DFT results

We ran r²SCAN on TiTa2NiAl8 (space group Fmmm) and found that its E_form is -0.3 eV per atom.
We ran r²SCAN on the neutral Pt vacancy in MnPtCu2 (space group P4/mmm) (32-atom supercell) and found that its density of states within about 0.4 eV of the Fermi energy is 0.298 states/eV per atom, its DOS spin polarization near E_F is -17.17 %, its net μ_spin per cell is 36.99 μ_B and its maximum site-projected spin moment is 4.202 μ_B.